DFT results

1. Al3Hf (I4/mmm), free-standing 0.56 nm diameter [110] nanowire, D022 structure, 8 atoms per repeat, as Al6Hf2: PBEsol on rescaled r2SCAN geometries (remark: not checked against measurements; partly reconstructed from the ideal cut) excess energy over the bulk crystal (0 K) 1.433 eV/atom, excess energy per nominal surface area (0 K) 1.89 J/m²
2. osmium monosilicide (Pm-3m), isolated [110] nanowire with a diameter of 0.97 nm, made, modeled as a periodic Os₁₂Si₁₂ cell of 24 atoms: r2SCAN meta-GGA (remark: not checked against measurements) excess energy over the bulk crystal (0 K) 0.820 eV/atom, excess energy per nominal surface area (0 K) 2.50 J/m²